Simulation summary

We ran PET-MAD-S 1.6 (machine-learned potential) on the palladium zirconium fluoride PdZrF₆ in R3̄, rhombohedral (at 4.5 gigapascals) and found that its volume is 13.1 A^3/atom.